First-principles data

transition-state theory on r²SCAN-D4//PBE0-D3(BJ) gives the gas-phase reaction SiPh(OMe)3 + NH3 → Si(NH2)(OMe)3 + C6H6 (remark: not checked against measurements; the barrier from the reactants' complex may be much higher) a log10(k_obs/s⁻¹) under pseudo-first-order conditions, 100 Pa co-reactant, 200 °C of -17.3, a log10(k_obs/s⁻¹) under pseudo-first-order conditions, 100 Pa co-reactant, 300 °C of -13.9 and a log10(k_obs/s⁻¹) under pseudo-first-order conditions, 100 Pa co-reactant, 400 °C of -11.5.